Calculated properties

According to TASK on r²SCAN+rVV10 geometries, a shorted metal-ferroelectric-metal structure of Pca2_1 ZrO2(001) with N-terminated MoN(0001) as top and bottom electrodes (thickness 8 cation planes, NiAs-structured MoN strained in plane to the ferroelectric, atomically sharp interfaces, monodomain, polarization with respect to the cubic fluorite phase) (remark: the same calculation in r2SCAN+rVV10 missed its lab check; the electrode is strained by up to 7.6%; an electrode reconstructed; includes any change in the interface's bonding) has a change in the interfacial barrier EC − EF on ferroelectric switching (P away from minus toward the electrode) of -1.66 eV.

At the DFT (PBEsol) level, the Zr-Cu-Ga compound ZrCuGa in P63/mmc, #194 (r²SCAN geometry) (remark: the lattice has imaginary phonons at 295 K in one or more functionals) shows an average Fermi velocity of 4.02 ×10⁵ m/s.

At the harmonic transition-state theory on r²SCAN+rVV10//rev-vdW-DF2 level, the reaction Ta((CH3)3CN)(NH)* → Ta((CH3)3CNH)N* on N-terminated ε-TaN(10-11) (remark: the same calculation in rev-vdW-DF2 missed its lab check on barriers) shows a log10 of the forward rate constant in s⁻¹ at 200 °C of -7.7, a log10 of the forward rate constant in s⁻¹ at 300 °C of -4.0, a log10 of the forward rate constant in s⁻¹ at 400 °C of -1.4 and a log10 of the reverse rate constant in s⁻¹ at 300 °C of -2.6.

At the PBE0-D3(BJ)//ωB97X-D3(BJ) level, the gas-phase dissociation BMe3 → BMe2 + CH3 (remark: not checked against measurements) shows a bond dissociation energy D_0 of 4.29 eV.

At the transition-state theory with Eckart tunneling on ωB97M-V//ωB97X-D3(BJ) level, the gas-phase oxidative addition RhCl3 + H2 → RhH2Cl3 (remark: this method missed its lab check on rates; a ground state's spin is unsure; one step's saddle wasn't found in DFT; a far lower saddle may exist; may be far slower at low pressure; another path may be far faster) shows a log₁₀ of the second-order rate constant (cm³ molecule⁻¹ s⁻¹) in the infinite-pressure limit at 100 °C of -13.8, a log₁₀ of the second-order rate constant (cm³ molecule⁻¹ s⁻¹) in the infinite-pressure limit at 200 °C of -13.3, a log₁₀ of the second-order rate constant (cm³ molecule⁻¹ s⁻¹) in the infinite-pressure limit at 300 °C of -13.0 and a log₁₀ of the second-order rate constant (cm³ molecule⁻¹ s⁻¹) in the infinite-pressure limit at 400 °C of -12.8.

At the RPBE at r²SCAN's lattice level, the (F_O–C_Si) defect complex in alpha-quartz silicon dioxide in P3221, #154 (C1 geometry, q = 0) shows a mean separation of the defect's carbon atom from 3 neighbouring oxygen atoms of 1.377 Å and a length of the defect's F-Si bond of 1.593 Å.

According to DFT-LDA, polar o-Hf0.5Zr0.5O2 with 6.25% of the cations replaced by Al and 1.56% of the O sites left vacant as compensation (epitaxial constraint: polar phase (001), biaxial strain -1%, orientation of lowest energy for this phase, 1 SQS, Hf15Zr15Al2O63) (remark: not checked against measurements) has a ΔE vs. polar Pca21 film of 0.0 meV per formula unit.

According to r²SCAN + Boltzmann transport with a constant mean free path, tin triphosphide in R-3m, #166 (r²SCAN geometry) (remark: this method missed its lab check) has an effective carrier density derived from the magnitude of the averaged Hall coefficient at 295 K of 2.73 ×10²² cm⁻³ and a ratio of Hall mobility to mean free path (in nm) at 295 K of 0.837 cm²/Vs.

At the r²SCAN+rVV10 level, a shorted capacitor of tetragonal (P4mm) KNbO3 (001) between TiC(001) electrodes (16 cation planes thick, ending in NbO2 below and KO above, rock-salt TiC strained to fit the film, abrupt single-domain model, polarized toward the top interface) (remark: not checked against measurements; the electrode is strained by up to 8.1%; carriers spilled into the film in r2SCAN+rVV10, so barriers and fields reflect a pinned band edge, not the interface) shows an out-of-plane polarization ratio P_mid-film/P_bulk of 71 %.

At the ωB97M-V//ωB97X-D3(BJ) level, the gas-phase dissociation GaH3(NCMe)⁻ → GaH3⁻ + MeCN (NCMe: acetonitrile) (remark: not checked against measurements) shows a dissociation energy (T = 0 K) of 0.50 eV.

According to B2GP-PLYP-D3(BJ)//ωB97X-D3(BJ), gaseous CrO2Cl (name: chlorodioxochromium) (remark: not checked against measurements; the double hybrid and the other functionals disagree; spin-contaminated) has an IP_vert of 7.22 eV, an adiabatic IP of 7.13 eV, an EA_vert of 4.50 eV and an EA_adiab of 4.98 eV.

According to r²SCAN on HSE06 geometries, the (O_i–O_N) defect complex in β-trisilicon tetranitride in P63/m, #176 (charge 0, spin 1/2, on the N site with 3 Si at a mean 1.73 Å, about Cs symmetry, nucleus: O with 2 Si at 1.65 Å, part of the defect, 4.56 Å from the atom with the most spin) (remark: in a test radical the isotropic part was over 25% off the all-electron value) has an isotropic ¹⁷O hyperfine constant A_iso of -0.05 MHz and an anisotropic ¹⁷O hyperfine coupling constant b (A∥ = a + 2b) of -0.13 MHz.

According to RPBE//rev-vdW-DF2, the elementary step AlH2F* → AlH2* + F* at the Al/Ir-terminated (110) surface of IrAl (remark: the saddle has no imaginary mode on a rigid slab) has a transition-state energy referenced to the vapor-phase reactant of -1.38 eV.

At the r²SCAN+rVV10 level, polar orthorhombic (Pca21) ZrO2 with Al on 12.5% of the cation sites and Nb on 12.5% of the cation sites (stress-free, one quasi-random Zr24Al4Nb4O64 cell) shows a volume per cation site of 33.29 Å³ and an avg. polar displacement of anions vs. ideal fluorite lattice sites of 0.207 Å.

At the r²SCAN+rVV10 level, H/Al(110) with 1.1 H atoms nm⁻² adsorbed on the originally clean surface (A = 0.90 nm² per surface cell) (remark: this method missed its lab check on level shifts) shows a surface work function of 4.39 eV and a work function change relative to the unmodified surface of 0.21 eV.

According to ωB97M-V//ωB97X-D3(BJ), the gas-phase dissociative ionization e⁻ + AlMe(NCO) → Al(NCO)⁺ + CH3 + 2 e⁻ (remark: not checked against measurements) has a thermochemical threshold at 0 K of 10.58 eV.

According to r²SCAN+rVV10, polar orthorhombic (Pca21) HfO2 with Nb on 12.5% of the cation sites and N on 6.25% of the anion sites (stress-free, one quasi-random Hf28Nb4O60N4 cell, single domain, axis 1 the long one and 3 along the polarization as counted from fluorite) (remark: not checked against measurements) has a stiffness coefficient C11 of 406 GPa, a stiffness coefficient C22 of 422 GPa, a stiffness coefficient C33 of 418 GPa, a stiffness coefficient C23 of 139 GPa, a stiffness coefficient C13 of 118 GPa and a stiffness coefficient C12 of 152 GPa.

According to rev-vdW-DF2, the reaction cyclo[CCCHCHCH]* → CCHCHCHC* on Si-terminated ZrSi2(021) (axes c < a < b) (remark: not checked against measurements) has an energy of reaction with all species adsorbed separately of 0.86 eV.

At the rev-vdW-DF2 level, the reaction Al(CH3)3Br* + TiBr3* → Al(CH3)2Br* + Ti(CH3)Br3* on Al-terminated γ-TiAl(110) (remark: this method missed its lab check; the barrier may be too low, as DFT didn't follow the whole path; only an estimate, as no saddle converged) shows an activation barrier from reactants adsorbed at infinite separation of 0.04 eV.

At the HSE06 on r²SCAN geometries level, a Ga atom (neighbours O at 1.83, 1.88, 1.91, 1.92 and 2.09 Å; nearest metal Ga at 2.80 Å; 4.61 Å from the defect) at an O vacancy (charge +1; the missing O was bonded to 3 Ga; nearest metals Ga at 1.9 Å, Ga at 2.3 Å, Ga at 2.5 Å, Ga at 2.7 Å and Ga at 2.9 Å) in amorphous Ga2O3 (remark: not checked against measurements; a learned potential made the glass; the structure isn't a minimum in HSE06; this method's Ga and In couplings were 30 to 70% too small in two measured radicals; the isotropic part lacks core polarization; this form is never the stable one in HSE06) shows an isotropic component of the ⁶⁹Ga hyperfine coupling tensor of 109 MHz, a principal value of A(⁶⁹Ga) with the smallest magnitude of 104 MHz, a principal ⁶⁹Ga HFCC (middle in magnitude) of 105 MHz and a ⁶⁹Ga hyperfine tensor eigenvalue of greatest magnitude of 117 MHz.

At the HSE06 hybrid DFT level, the (V_Hf–W_Hf) defect complex in ordered Hf0.5Zr0.5O2 in Pc, #7 (ordered alloy, lowest-energy configuration for each charge state) (remark: not checked against measurements) shows a change in defect formation energy at -1.5% volumetric strain under hydrostatic deformation, charge state -2, Fermi level at the VBM of 59 meV, a change in defect formation energy at +1.5% volumetric strain under hydrostatic deformation, charge state -2, Fermi level at the VBM of -93 meV, a change in defect formation energy at -2% biaxial strain in the (001) plane for charge state -2, with the Fermi level at the VBM of -83 meV, a ΔE^f (q = -2, EF = Ev, σ ∥ [100], ε = -1%) of -26 meV and a ΔE^f (q = -2, EF = Ev, σ ∥ [100], ε = +1%) of -2 meV.

At the ωB97M-V/SMD//B3LYP-D4 level, the aqueous cleavage of the Sn-O bond of Sn(CH3)(OH)2-OSn(OH)2CH3 (a cluster model of a tin-oxo resist) by acetic acid (extra explicit waters: 3, etchant: 1 M, path: new group binds to the metal first) (remark: this method missed its lab check; includes the metal's uptake of water; the metal may hold too few waters; forms with a further bridge, which can be much lower, were left out) shows an electronic energy of the reactant complex relative to the isolated reactants of -76.2 kJ mol⁻¹, an Eel(intermediate) − Eel(separated reactants) with the bond intact and a new non-H2O ligand on the metal of -102.1 kJ mol⁻¹ and an electronic energy ΔE of the product complex referenced to the free reactants of -91.9 kJ mol⁻¹.

According to r2SCAN meta-GGA, an In atom (with a share of the trapped electrons; neighbours O at 1.99, 2.20 and 2.21 Å; nearest metal Zn at 2.53 Å; 4.02 Å from the defect) at interstitial H (charge -1; as a hydroxyl; nearest metals Zn at 2.1 Å, Ga at 2.3 Å, Ga at 2.5 Å, In at 2.9 Å and In at 3.2 Å) in amorphous InGaZnO4 (cooled at 270 K/ps) (remark: a learned potential made the glass; metals trap two of the electrons, and in HSE06 such forms are almost never as stable as charge +1; includes a lasting rearrangement of the glass) has a sphere-projected s population difference for the same atom (defective minus defect-free) of 0.16.

According to r2SCAN meta-GGA, a (0001)-oriented molybdenum monophosphide surface in P-6m2, #187 (structure type: WC, slab: 15.9 Å, cell: 1×1 (relaxed), plane spacing at cut: 1.59 Å, terminations: P and Mo (opposite sides), face: P-terminated, site: Mo, depth below outermost atom: 1.56 Å) has an outward relaxation relative to the bulk-terminated position of 0.02 Å, an in-plane shift Δr∥ from the bulk lattice site of 0.00 Å, a partial charge from Bader analysis of 0.78 e and a nearest Mo–P separation of 2.432 Å.